DFT results

compound	symmetry	theory	enthalpy of formation [eV per atom]
BaCd$_2$PAs	P4mm	PET-OMat-S+D3(BJ) (machine-learned potential)	-0.45